Calculations on orthorhombic Y2SiPoO4 [No. 57] with r2SCAN yield a V/N of 15.1 Å^3/atom.
Calculations on trigonal Al3YSe6 [No. 163] with r2SCAN+U ΔSCF yield a Stokes shift ΔS for Ce³⁺ ions of 0.13 eV.
Calculations on LaCuO3 [Pm-3m] with r2SCAN+U yield a largest site-resolved magnetic moment of 0.77 Bohr magnetons, a saturation magnetization of 0.00 T and an energy change from FM to the most stable non-FM ordering of -137 meV per magnetic atom.
Calculations on rhombohedral Ba2AlNbO6 (barium aluminum niobate) [No. 166] with r2SCAN yield a density of 6.06 g/cm3, an energy relative to the most stable decomposition products of 37 meV per atom and a cohesive energy (E_coh) of 6.31 eV/atom.
With r2SCAN, we obtain for rhombohedral Rh7Ru5 [No. 160] a V/N of 13.6 Å^3/atom.
With r2SCAN, we obtain for the (311) surface of Rh11PdIn20Ga4Te4 [Amm2] a surface formation energy of 0.94 J m-2.
With r2SCAN, we obtain for hexagonal InTa2C [No. 194] a V/N of 16.0 Å^3/atom.
Calculations on rhombohedral Ta2Zn2LiF15 [No. 167] with r2SCAN yield a B0 of 17 GPa.
Calculations on monoclinic In2BeBa2Se6 [No. 9] with HSE06 yield a calculated Eg^dir of 1.98 eV and a calculated energy gap including spin-orbit interaction of 1.94 eV.
Calculations on monoclinic LuP2O2N3 [No. 14] with r2SCAN yield a shear modulus of elasticity of 94 GPa and an E of 237 GPa.
Calculations on AcAgO2 [R-3m] with HSE06 with spin-orbit coupling where it matters, over all directions yield an effective mass of electrons of 0.63 m_0.
With r2SCAN, we obtain for the (110) surface of ZnTi2O4F2 [C2] a surface formation energy of 0.64 J m-2.
With r2SCAN+rVV10, we obtain for rhombohedral InAsSe3 [No. 148] a B0 of 33 GPa.
Calculations on ZrCu2Zn [Fm-3m] with r2SCAN yield a B0 of 137 GPa.
With r2SCAN, we obtain for Ti2Nb3Ga3 [P63/mcm] a net magnetic moment μ of 0.00 μ_B/atom.
Calculations on the (010) surface plane of orthorhombic Au2PtBa2 [No. 63] with r2SCAN yield a surface formation energy of 0.28 J m-2.